DFT results

According to r2SCAN+U, orthorhombic Y₂FeSbO₇ (Imma) has a net magnetic moment of 0.0 μB per atom.
According to r2SCANh, hexagonal B₂O₃ (P6̄) has a net magnetic moment of 0.0 μB per atom.
According to r2SCAN+rVV10, cubic ordered ScSb₀.₂₅As₀.₇₅ (Pm3̄m) has a net magnetic moment of 0.0 μB per atom.
At the r²SCAN level, Zr5As3O (P63/mcm) shows a net magnetic moment of 0.0 μB per atom.
According to r²SCAN, trigonal lithium aluminum nitride (LiAlN) (P3̄m1) has a net magnetic moment of 0.0 μB per atom.
At the HSE06+D3 level, CaTe (P63/mmc) shows a net magnetic moment of 0.0 μB per atom.
According to r2SCAN+rVV10, Bi2SeCl (R-3m) has a net magnetic moment of 0.0 μB per atom.
At the r²SCAN level, tetragonal sodium tantalum niobium carbide (NaTa₇Nb₂C₉) (P4/mmm) shows a net magnetic moment of 0.0 μB per atom.
At the r²SCAN level, InAl3P4 (Pmn21) shows a net magnetic moment of 0.0 μB per atom.
At the r²SCAN level, monoclinic silver manganese palladium sulfide (AgMnPd₁₄S₁₆) (C2) (remark: the magnetic order is undecided) shows a net magnetic moment of 0.0 μB per atom.
At the r2SCAN+rVV10 level, cubic scandium bismuth arsenide (Sc₄BiAs₃) (Pm3̄m) shows a net magnetic moment of 0.0 μB per atom.
According to r2SCAN+rVV10, tetragonal ordered Mg₀.₅Zn₀.₅S (I4̄2d) has a net magnetic moment of 0.0 μB per atom.
According to r²SCAN, cubic hafnium tantalum nitride (Hf₅Ta₃N₁₂) (I2₁3) has a net magnetic moment of 0.0 μB per atom.
According to r2SCAN+rVV10, monoclinic Ba₆Hf₃O₁₀(O₂)₂ (C2/m) has a net magnetic moment of 0.0 μB per atom.
At the HSE level, HgZnTe2 (I-42d) shows a net magnetic moment of 0.0 μB per atom.
At the r²SCAN level, tetragonal barium hafnium nitride (BaHfN₂) (P4/nmm) shows a net magnetic moment of 0.0 μB per atom.